Calculated properties

Within PBE, the hafnium zirconium oxide HfZrO4 (No. 115) is found to have a unit cell dimension a of 3.609 angstrom, a c-axis lattice parameter of 5.262 angstrom, a density of 8.087 g/cm3 and an average nearest-neighbor distance of 2.073 angstrom. RuIrNiSi6 (I4mm) (at 4.5 GPa) was studied in r2SCAN, where its unit cell dimension a equals 3.839 angstrom, its c-axis lattice parameter equals 17.14 angstrom, its density equals 6.843 g/cm3, its average nearest-neighbor distance equals 2.367 angstrom and its mean bond length between the Ir site and its 8 nearest neighbours equals 2.436 angstrom.